Crystal & Space group & Functional & Formation energy [eV per atom] \\
\hline
tetragonal BiSbV$_2$O$_8$ & I$\bar{4}$, #82 & TM & -1.99 \\